Relaxed structures from a DFT study of S substituting for Si at the coincidence interface of Si-terminated NiSi2(111) with N-terminated TiN(111)

They can include metastable forms and reference structures, such as a clean host or a free molecule. Learned potentials proposed many of the starting structures, and made any amorphous part.

A slab (N48Ni36SSi71Ti36), relaxed in r2SCAN with the first 45 atoms held:
192
Lattice="9.52 3.2978 0 -7.616 6.5957 0 0 0 37.05" pbc="T T F"
Ti 0.306 1.656 12.431
Ti 2.287 3.661 12.417
Ti -0.454 4.377 12.404
Ti -3.348 4.911 12.533
Ti 3.202 8.759 12.548
Ti -2.504 2.222 12.554
Ti 5.094 3.204 12.62
Ti 4.212 5.913 12.556
Ti 1.45 6.527 12.563
Ti -1.447 7.036 12.591
Ti -4.405 7.54 12.559
Ti 0.417 9.352 12.62
N 1.895 2.041 13.598
N -0.888 2.814 13.59
N 1.159 4.834 13.589
N 6.697 3.858 13.659
N -1.688 5.34 13.724
N 0.177 7.631 13.656
N -2.803 8.081 13.655
N 0.099 0.089 13.759
N -3.789 3.319 13.809
N 3.753 4.257 13.755
N -4.71 5.871 13.808
N 3.059 7.093 13.819
Si -4.98 4.329 14.694
Si 1.004 1.163 14.906
Si -1.187 4.036 14.895
Si 2.369 4.491 14.895
Si 6.536 4.207 15.338
Si 0.58 7.601 15.334
Si -3.011 7.752 15.336
Ni -3.132 3.182 15.876
Ni -4.908 6.486 15.88
Ni 2.627 6.594 15.879
Ni 0.74 3.223 16.095
Ni 8.427 3.162 16.114
Ni 4.562 3.312 16.117
Ni -1.251 6.493 16.138
Si -1.142 2.089 16.631
Si 2.664 2.154 16.641
Si 0.696 5.419 16.644
Si -3.08 5.336 16.718
Si 4.481 5.473 16.72
Si -1.163 8.72 16.693
Si 2.723 8.744 16.725
N 1.996 2.124 6.501
N -0.874 2.677 6.5
N -3.728 3.229 6.519
N 6.744 3.774 6.528
N 3.9 4.328 6.516
N 1.041 4.886 6.5
N -1.82 5.434 6.512
N -4.672 5.974 6.518
N 2.944 7.082 6.52
N 0.085 7.636 6.527
N -2.762 8.175 6.526
N 1.985 9.821 6.516
Ti -1.184 1.029 7.331
Ti 3.578 2.681 7.33
Ti 0.72 3.23 7.297
Ti -2.134 3.782 7.318
Ti -4.992 4.33 7.335
Ti 5.485 4.878 7.342
Ti 2.626 5.426 7.322
Ti -0.233 5.98 7.326
Ti -3.09 6.533 7.337
Ti -5.947 7.078 7.322
Ti 1.67 8.173 7.342
Ti -1.184 8.726 7.362
N 0.393 1.575 8.839
N 2.318 3.772 8.839
N -0.547 4.34 8.835
N 5.161 3.218 8.886
N -3.403 4.881 8.879
N -6.265 5.429 8.883
N 7.048 5.429 8.867
N 4.211 5.973 8.883
N 1.366 6.543 8.866
N -1.489 7.083 8.881
N -4.349 7.61 8.866
N 0.394 9.285 8.886
Ti 1.992 2.112 9.978
Ti -0.881 2.685 9.973
Ti 3.898 4.327 10.014
Ti 1.054 4.89 9.973
Ti -1.818 5.434 9.998
Ti -4.673 5.966 10.036
Ti -7.534 6.525 10.014
Ti 5.786 6.53 10.035
Ti 2.951 7.086 10.043
Ti 6.731 3.783 10.067
Ti 0.102 7.642 10.061
Ti -2.767 8.16 10.06
N 0.719 3.228 11.178
N -2.138 3.797 11.239
N 2.64 5.42 11.249
N -5.958 7.066 11.249
N 3.586 2.629 11.268
N -4.993 4.328 11.297
N 8.289 4.347 11.269
N 5.463 4.866 11.301
N -0.192 6.013 11.259
N -3.068 6.52 11.29
N 1.669 8.198 11.301
N -1.183 8.73 11.346
Si -3.099 3.207 18.184
Si -4.941 6.487 18.189
Si 2.658 6.558 18.189
Si 0.749 3.215 18.309
Si 8.409 3.224 18.323
Si 4.522 3.267 18.326
Si -1.185 6.468 18.338
Ni -1.197 2.134 19.031
Ni 2.661 2.072 19.043
Ni 0.78 5.444 19.03
Ni -1.168 8.718 19.029
Ni -3.089 5.373 19.087
Ni 4.536 5.462 19.092
Ni 2.684 8.722 19.09
Si 0.733 1.033 19.805
Si -1.145 4.323 19.791
Si 2.649 4.304 19.787
Si 6.444 4.326 19.81
Si -3.061 7.587 19.82
Si 0.754 7.627 19.803
Si -4.976 4.327 19.869
Si -1.164 2.123 21.367
Si 2.661 2.096 21.378
Si -3.083 5.398 21.396
Si 0.761 5.418 21.355
Si 4.566 5.444 21.398
Si -1.164 8.714 21.377
Si 2.645 8.72 21.396
Ni 0.733 1.029 22.137
Ni -1.138 4.326 22.108
Ni 2.668 4.301 22.102
Ni 6.474 4.319 22.143
Ni 0.727 7.607 22.127
Ni -4.991 4.339 22.2
Ni -3.057 7.589 22.157
Si -3.046 3.227 22.897
Si 0.744 3.219 22.899
Si 4.589 3.214 22.903
Si 8.368 3.214 22.936
Si 2.63 6.504 22.906
Si -5 6.548 22.98
Si -1.157 6.483 22.957
Si 2.697 4.307 24.436
Si -1.148 4.252 24.52
Si -5.009 4.374 24.508
Si -3.055 7.606 24.498
Si 0.72 7.574 24.466
Si 0.665 1.067 24.573
Si 6.586 4.374 24.559
Ni -3.119 3.304 25.141
Ni 8.39 3.104 25.211
Ni 4.621 3.215 25.175
Ni 0.822 3.273 25.16
Ni 2.616 6.497 25.199
Ni -1.175 6.48 25.272
Ni -4.992 6.582 25.296
Si 4.562 5.423 25.889
Si 2.702 2.177 26.041
Si -1.137 8.703 26.035
Si -3.11 5.449 26.06
Si 0.737 5.407 26.057
Si 2.674 8.685 26.064
Ni -1.18 2.091 26.391
Si 0.657 3.126 27.402
Si -3.024 3.245 27.428
Si 4.604 3.214 27.523
Si 8.436 3.185 27.541
Si 2.617 6.441 27.551
Si -1.182 6.506 27.623
Si -5.043 6.622 27.735
Ni 4.606 5.422 28.082
Ni 2.733 2.266 28.334
Ni -3.09 5.442 28.346
Ni 2.707 8.578 28.331
Ni -1.126 8.714 28.331
Ni 0.707 5.29 28.381
Ni 0.573 1.176 28.605
Si -1.405 2.078 28.836
Si 4.645 7.498 29.083
Si 0.717 7.556 29.093
Si -3.052 7.661 29.058
Si -1.263 4.447 29.217
Si 2.828 4.468 29.218
Si 6.157 4.196 29.391
Si 0.951 3.095 29.888
S 2.046 8.297 30.53
Si 4.51 5.516 30.561
